Computed values

MoO2Br2* + AlH2* → AlH2Br* + MoO2Br* on Mo(110); rev-vdW-DF2 (remark: this method puts whole depositions too far uphill); ΔE_rxn (species adsorbed separately) 0.21 eV
bond scission of adsorbed AlHCl that gives AlH* and Cl* on ruthenium (0001); optB88-vdW//rev-vdW-DF2 (remark: this method puts whole depositions too far uphill); ΔE_rxn (species adsorbed separately) 0.31 eV